r²SCAN gives a metal with a share of the trapped electrons at interstitial H (charge -1; with two electrons trapped on metals) in non-crystalline Ga-Zn oxide of metal composition Ga:Zn = 2:1 (remark: such values missed their lab check; a learned potential made the glass; some sites may ionize in a larger cell; some sites aren't minima in HSE06; most sites include a lasting rearrangement of the glass) a magnitude of the ⁶⁷Zn quadrupole coupling constant C_Q, averaged over 21 sites where the metal is Zn of 23.5 MHz, a lowest absolute value of C_Q(⁶⁷Zn) across 21 Zn-occupied sites of 11.6 MHz, a largest absolute ⁶⁷Zn quadrupole coupling constant C_Q among 21 sites occupied by Zn of 44.1 MHz, a standard deviation (1σ) of the magnitude of the ⁶⁷Zn quadrupolar coupling constant C_Q over 21 Zn sites of 10.2 MHz, a mean absolute value of C_Q(Zn-67) over the 3 sites bonded to 2 O of 38.2 MHz and a mean absolute value of C_Q(Zn-67) over the 18 sites bonded to 3 O of 21.1 MHz. LAK on r2SCAN geometries gives an O atom (bonded to 3 In and 1 Zn at 2.01 to 2.50 Å) in non-crystalline In-Zn oxide of metal composition In:Zn = 5:1 (quenched structure 7, no defects) (remark: such values missed their lab check; a learned potential made the glass) a C_Q(¹⁷O) of 2.66 MHz. rev-vdW-DF2 gives Co(CO)3(NO)* → Co(CO)2(NO)* + CO* on Co(0001) (remark: this method puts whole depositions too far uphill; a ligand is bound by another atom than usual) a reaction energy with each species adsorbed separately of -0.18 eV. G₀W₀@r2SCAN + r2SCAN relaxation energies gives a Cu substitutional on Zn in ordered Mg0.25Zn0.75Se (P-43m) (chemically ordered alloy) (remark: less sure for a partly filled d or f shell; the host's gap may be too narrow; not converged with the cell's size; not checked against measurements) an acceptor ionization energy (-1/0) of 1.28 eV. DD-PBE0 on HSE06 geometries gives a Mg substitutional on B neighboring an O substitutional on N in h-BN (P6_3/mmc) (at the measured lattice, charge +1, spin 1/2, about Cs symmetry, nucleus: Mg with 1 O at 1.95 Å and 3 N at 1.95 to 2.12 Å, part of the defect, 1.95 Å from the atom with the most spin) a CQ(²⁵Mg) of -11.7 MHz and a Voronoi spin population of the atom of -0.001 electrons. r2SCAN+rVV10 gives atomic N adsorbed on bare Au(111) (coverage 0.86 per nm²) (remark: the real surface's reconstruction is left out) a closest bonding distance of adsorbate N to surface Au of 2.04 Å. DD-PBE0 on HSE06 geometries gives a C substitutional on O neighboring a F substitutional on O in ordered Hf0.5Zr0.5O2 (Pc) (polar orthorhombic phase, Hf and Zr in alternate (001) planes, charge -2, spin 1/2, on the O site with 1 Hf and 2 Zr at a mean 2.11 Å and the O site with 2 Hf and 2 Zr at a mean 2.19 Å, about C1 symmetry, nucleus: Zr with 6 O at 2.11 to 2.43 Å and 1 F at 2.14 Å, with the most spin) (remark: not checked against measurements) a quadrupolar coupling constant of ⁹¹Zr of 21.2 MHz. HSE06+D3(BJ) gives near-interface V_O, amorphous HfO2 on 1L MoS2 (5.0 Å from interface 2 in a-HfO2, coordinated by 3 Hf) (remark: one site in one model; one charge is only metastable; the defect moves or rebonds away from this site; not converged with the cell's size; a lower structure may be missing; this method missed its lab check; includes rebonding) a total mass-weighted displacement, +2/0 of 17.8 amu^½ Å. ωB97X-D3(BJ) predicts that the gas-phase protolysis MoH2Cp2 + (CH3)2NNH2 → MoH(CH3N(CH3)NH)Cp2 + H2 has a singlet TS entropy relative to isolated reactants (T = 298 K, p = 1 bar) of -181.2 J/(mol K) and a ZPE contribution to ΔH‡ relative to the separated reactants on the singlet surface of -7.1 kJ/mol. r2SCAN molecular dynamics gives one impact of a neutral 25 eV Cl atom on initially bare Si(100), with buckled dimers (p(2×2)), after adding 13.5 F per nm² (incident along the normal, aimed at a point 0.1 Å from the highest Si atom, on a line that passes 1.30 Å from F 0.8 Å above the top and 1.50 Å from F 0.6 Å above the top, slab at 0 K, depths below the host's highest atom, negative above it) (remark: one trajectory, not a mean) a projectile nearest-neighbour distance after 58 fs of 2.39 Å, a projectile nearest-neighbour distance after 99.3 fs of 2.11 Å, a projectile nearest-neighbour distance after 140.2 fs of 2.28 Å, a projectile nearest-neighbour distance after 182 fs of 2.19 Å, a projectile nearest-neighbour distance after 263.6 fs of 2.15 Å and a projectile nearest-neighbour distance after 303.8 fs of 2.06 Å. harmonic transition-state theory on rev-vdW-DF2 predicts that the elementary step Al(C2H5)3* → Al(C2H5)2* + C2H5* on NiAl(110) (Al/Ni termination) precovered with 2.4 acetylacetonate per nm² (1.64 nm² cell, acac: acetylacetonate) (remark: this method missed its lab check on clean surfaces' barriers; may be too fast, as any rise to the separated fragments isn't counted) has a log10 k_fwd (s⁻¹) at 200 °C of 1.7, a log10 k_fwd (s⁻¹) at 300 °C of 3.4, a log10 k_fwd (s⁻¹) at 400 °C of 4.7 and a base-10 logarithm of the reaction probability per incident gas molecule at 300 °C, if not blocked by the layer of -10.0. rev-vdW-DF2 predicts that the reaction AlH(iPr-amd)* → Al(iPr-amd)* + H* on Al/Cu-terminated θ-CuAl2(101) (iPr-amd: N,N'-diisopropylacetamidinate) has a r(Al···H) of the scissile bond in the transition structure of 2.57 Å, an absolute value of the transition-state imaginary frequency, frozen slab of 165 1/cm, a net Bader charge on the adsorbate in the activated complex of 0.30 e and a zero-point vibrational energy correction to the forward reaction barrier of -0.03 eV.